DFT results

| formula | symmetry | system | method | remark | work function [eV] |
|---|---|---|---|---|---|
| Y2IrNi | Fm-3m | (110) surface, 4.8 Å film | DFT (r2SCAN) | - | 2.95 |
| (100)-oriented tetragonal Co<sub>2</sub>Rh surface | P4/nmm | 6.5 Å slab | hybrid DFT (HSE06) | doubtful | 4.30 |
| (001)-oriented tetragonal SnIn<sub>4</sub>Mg<sub>4</sub> surface | I4/mmm | 4.4 Å slab | hybrid DFT (HSE06) | doubtful | 3.71 |
| ordered Rb<sub>0.5</sub>K<sub>0.5</sub>Au(010) surface | Amm2 | 7.0 Å thick | DFT-PBEsol | doubtful: the cells may differ in a second way, such as a distortion that only some of them made, so their differences needn't come from the stated change | 2.76 |
| CaMg5La4 | P4/mmm | (110) surface, 11.1 Å film | DFT (r2SCAN) | - | 3.06 |
| (100)-oriented orthorhombic Pd<sub>2</sub>YSi surface | Pnma | 10.9 Å slab | rMS-RPBEl | - | 4.24 |
| Y2ZrN3 | P-3m1 | (10-10) surface, 5.8 Å film | DFT-PBEsol | - | 3.12 |
| RhV | - | (001)-oriented slab, thickness t ≈ 13 Å (ordered-cell indices) | DFT-PBEsol | - | 4.87 |
| Sc4Ga2O | - | (100) film, about 8 Å thick (on the ordered crystal's own axes), with Al for the outermost Sc | optB88-vdW | - | 3.59 |
| (110)-oriented tetragonal Ru<sub>4</sub>VZr<sub>5</sub> surface | P4/mmm | 6.8 Å slab | DFT-PBEsol | doubtful | 4.29 |
| (11-20)-oriented hexagonal RhSrAs surface | P6<sub>3</sub>/mmc | 6.2 Å slab | DFT (r2SCAN) | - | 3.14 |
| (001)-oriented orthorhombic GaAg<sub>6</sub>Au<sub>5</sub> surface | Immm | 6.0 Å slab | DFT (r2SCAN) | - | 4.55 |
| (101)-oriented tetragonal Zn<sub>2</sub>Hf<sub>3</sub> surface | P4/mmm | 9.5 Å slab | hybrid DFT (HSE06) | - | 3.98 |
| TiS | P63/mmc | (11-20) surface, 8.0 Å film | mBEEF | - | 3.83 |
| ReOF<sub>2</sub> | - | 2D form | BLYP | - | 6.93 |
| (110)-oriented tetragonal YLa<sub>2</sub>Mg surface | P4mm | 5.2 Å slab | hybrid DFT (HSE06) | - | 2.79 |